Cu4Ag4Al in Cm by GGA-PBEsol -> volume per atom 14 A^3/atom
Ti2TaCu6 in P6/mmm by EAM (force field) -> volume per atom 14 A^3/atom
GeP2 (germanium diphosphide) in Pa-3 by PET-OMat-S (machine-learned potential) -> volume per atom 18 A^3/atom
Zr3Fe2CoGa3 in P-6 by GGA-PBEsol -> volume per atom 15 A^3/atom